Simulation summary

When hexagonal InW2N3 [P-6m2, No. 187] is calculated with r2SCAN+rVV10, the weighted surface energy γ̄ (Wulff shape) is 1.71 J m⁻², the fraction of the Wulff shape covered by the predominant {hkl} family is 46 %, the ECS flatness is 2.36, the Wulff shape elongation is 1, the sphericity of the Wulff shape is 0.83 and the formation energy ΔEf for a 5 nm crystallite is -0.334 eV per atom.